DFT results

At the transition-state theory on CCSD(T)//PBE0-D3(BJ) level, the gas-phase reaction AlH2(tBu) → AlH3 + Me2C=CH2 (remark: not checked against measurements) shows a lg(k∞/s⁻¹) at T = 200 °C of -1.2, a lg(k∞/s⁻¹) at T = 300 °C of 1.2 and a lg(k∞/s⁻¹) at T = 400 °C of 3.0.
At the r2SCAN+rVV10//rev-vdW-DF2 level, the reaction Mo(C6H6)(CO)3* → Mo(cyclo[CCHCHCHCHCH])(CO)3* + H* on Mo(110) precovered with 11.4 O per nm² (1.75 nm² cell) (remark: the same calculation in rev-vdW-DF2 missed its lab check on clean surfaces' barriers; the layer has a lower arrangement that the search missed; the layer rearranges into a higher form than its reference, and a lower one may exist; the clean surface's cell may differ in width; it binds differently on the clean surface) shows a change in transition-state energy from the clean surface, with both energies relative to the gas of 4.08 eV.
According to r2SCAN meta-GGA, an O atom (bonded to 3 In and 1 Zn; 2.98 Å from the defect) at an O vacancy holding one H (charge +1; as H on metal; the missing O was bonded to 4 Zn; nearest metals Zn at 2.0 Å, Zn at 2.0 Å, Zn at 2.0 Å, Zn at 3.0 Å and Zn at 3.4 Å) in a-InGaZnO (In:Ga:Zn = 1:1:4) (remark: not checked against measurements; a learned potential made the glass; without the cell's charged background, about 0.2 eV higher per unit of positive charge; with the core hole its sign may differ) has an initial-state oxygen 1s core-electron binding energy minus its mean value in the film without defects of 0.27 eV and an initial-state contribution to the O 1s binding energy shift, referenced to the same atom with no defect present of 0.21 eV.
At the ωB97M-V/SMD//B3LYP-D4 with 12 explicit outer waters level, [Ni(H2O)6]²⁺ + SO3²⁻ = [Ni(SO3)(H2O)5] + H2O (aqueous) (ligand, in any protonation state: sulfite) (remark: this method missed its lab check; the method's mean absolute error on like measurements is 1.8 log units) shows a log K for binding at 25 °C of 7.0 and a standard reaction Gibbs energy at 25 °C of -39.8 kJ/mol.
According to rev-vdW-DF2, RuCl2(CO)(a) → RuCl2(a) + CO(a) on the ruthenium (0001) surface (remark: this method puts whole depositions too far uphill) has a surface reaction energy ΔE, each adsorbate in its own cell of -0.40 eV.
At the a collision-limit estimate on ωB97M-V//PBE0-D3(BJ) with Lindemann falloff level, the gas-phase reaction RhCp(CO)2 → Rh(CO)2 + Cp (remark: not checked against measurements; unsure, as CCSD(T) disagrees) shows a log k upper limit (base 10, k in s⁻¹) at 300 °C and 100 Pa N2 of -13.1.
At the LAK on r2SCAN geometries level, an In atom (with a share of the trapped electrons; neighbours O at 2.08, 2.22, 2.26 and 2.29 Å; nearest metal In at 2.88 Å; 1.91 Å from the defect) at an O vacancy (charge 0; the missing O was bonded to 3 In and 1 Ga; nearest metals In at 1.9 Å, In at 2.2 Å, In at 2.5 Å, Ga at 3.1 Å and Ga at 3.5 Å) in amorphous oxide of In and Ga in the atomic ratio 3:1 (remark: such values missed their lab check, which had only other elements; a learned potential made the glass; it may ionize in a larger cell; includes a lasting rearrangement of the glass; the sign means little, as η is near 1) shows a QCC C_Q for In-115 of -208 MHz and an asymmetry parameter η of the electric field gradient tensor of 0.98.
At the HSE06 (relaxed in HSE06) level, one N atom replacing one O atom in a-InGaZnO4 cooled at a rate of 3 K ps⁻¹ (at an O site originally bonded to Ga at 1.82 Å, Zn at 1.91 Å, In at 2.07 Å, Fermi level at the conduction band minimum, against ½N2 and ½O2) (remark: a learned potential made the glass; not checked against measurements, and a related check on crystals missed; one site in one model) shows a formation energy in charge state +1 of 5.31 eV, a formation energy in charge state 0 of 4.35 eV and a formation energy in charge state -1 of 4.02 eV.
At the PBE0-D3(BJ)//ωB97X-D3(BJ) level, the ionizing collision of an electron with a free AlF2Cl molecule producing AlFCl + F⁺ + 2e (remark: not checked against measurements) shows a thermodynamic threshold energy at 0 K of 23.77 eV.
According to r2SCAN meta-GGA, an O atom (bonded to 3 Ga; 2.53 Å from the defect) at an O vacancy holding one H (charge -1; as H on metal; the missing O was bonded to 3 Ga; nearest metals Ga at 1.1 Å, Ga at 1.6 Å, Ga at 2.5 Å, Ga at 3.1 Å and Ga at 3.4 Å) in Ga2O3 with an amorphous structure (remark: such values missed their lab check; a learned potential made the glass; metals trap two of the electrons, and in HSE06 such forms are almost never as stable as charge +1) has a ¹⁷O NMR quadrupolar coupling parameter C_Q of 5.45 MHz and an asymmetry parameter η of the electric field gradient tensor of 0.78.
According to r2SCAN+rVV10, P21/c Hf0.5Zr0.5O2 with 6.25% of the cations replaced by Ga, charge-balanced by O vacancies at 1.56% site concentration (clamped to the polar phase's (001) plane at 0% biaxial strain, in its own lowest orientation, one quasi-random Hf15Zr15Ga2O63 cell) has an average Bader charge of Ga of 1.99 e, an average Bader charge of Hf of 2.72 e, an average Bader charge of Zr of 2.68 e and an average Bader charge of O of -1.35 e.
According to r2SCAN-D4//ωB97X-D3(BJ), gaseous AlH3(NH3) (name: amminetrihydridoaluminium) (remark: not checked against measurements) has an ionization energy without geometry relaxation of 9.66 eV and an adiabatic ionization energy of 8.68 eV.